Computed values

formula & symmetry & case & method & remark & result & measured \\
\hline
Ru$_{2}$Co$_{4}$NiPt & No. 10 & +1.5% (010) biaxial strain & DFT (PBE) & - & cell length a 4.529 angstrom; b-axis length 2.582 angstrom; c 8.782 angstrom; mass density 11.33 g/cm3; mean NN distance 2.569 angstrom; min. Pt–1NN distance 2.582 angstrom & - \\
C40 HfSn$_{2}$ & - & -1.2% (0001) biaxial strain & DFT (PBEsol) & - & calculated band gap 0.00 eV & - \\
Ge$_{5}$C$_{7}$ & No. 8 & -1.5% (010) biaxial strain & PET-OMAD-S (machine-learned potential) & - & elastic strain energy 3.644 meV/atom; mean in-plane stress (negative in compression) -3.267 GPa & - \\
PdPtSbBi & No. 156 & - & DFT (PBE) & - & atomic volume 22.4 Å^3/atom & - \\
ordered Cd$_{0.5}$Hg$_{0.5}$Te & No. 8 & - & DFT (PBEsol) & - & atomic volume 34.3 Å^3/atom & - \\
MnFeGe2 & P21 & - & PET-OMat-S (machine-learned potential) & - & atomic volume 13.2 Å^3/atom & - \\
ordered Si$_{0.5}$Ge$_{0.5}$ & No. 51 & 1.5 GPa & SCAN & - & calculated band gap 0.53 eV & Si0.5Ge0.5 (alloy, amorphous): optical gap = 1.43 eV (film, hydrogenated a-Si,Ge:H, about 50 at.% Ge, magnetron sputtered, Tauc plot) \\
Pb$_{2}$SnHfO$_{6}$ & No. 123 & - & SevenNet-0 (machine-learned potential) & - & formation energy -2.00 eV per atom & - \\
ScTa & No. 59 & - & DFT (PBEsol) & - & atomic volume 19.7 Å^3/atom & - \\
ordered Ge$_{0.9}$Si$_{0.1}$ & No. 160 & - & DFT (PBE) & doubtful: it includes the strain energy of another functional's geometry & formation energy 0.03 eV per atom & - \\
ZnSiN2 & P3m1 & +3% biaxial strain in the (11-20) plane & PET-MAD-S 1.6 (machine-learned potential) & without LO-TO splitting & maximum zone-center phonon frequency (no LO-TO splitting) 979 cm^-1 & - \\
Ba$_{2}$ZrTiO$_{6}$ & No. 225 & [110] axis strained uniaxially by -0.5% & AM05 & - & atomic volume 13.6 Å^3/atom & - \\